{"compound": "Sc2PdAg", "space_group": "P4/mmm", "method": "PBEsol", "electronic density of states near the Fermi level (within about 0.2 eV) [states/eV per atom]": 0.848, "average band velocity magnitude at E_F [10⁵ m/s]": 4.516, "polycrystalline shear modulus in the Voigt-Reuss-Hill approximation [GPa]": 32.10, "Hill-averaged Young's modulus [GPa]": 87.42, "elastic stiffness coefficient c11 [GPa]": 133.3, "elastic stiffness coefficient c12 [GPa]": 91.64}
{"compound": "TaW3Mo4", "space_group": "Pmmm", "method": "EAM (force field)", "mean atomic volume [Å^3/atom]": 16.1}
{"compound": "WRu2Ni", "space_group": "P4/mmm", "system": "uniaxially strained by +2% along [001], zero transverse strain", "method": "r²SCAN", "remark": "doubtful: differences from other cells or methods may come from unequal k-meshes, smearings or other settings", "softest optical mode frequency at q = 0 (negative if unstable) [1/cm]": 96.71}
{"compound": "CdHg2ZnTeS3", "space_group": "Amm2", "system": "+4.5% shear deformation between [010] and [001]", "method": "HSE06", "theoretical energy gap [eV]": 0.88}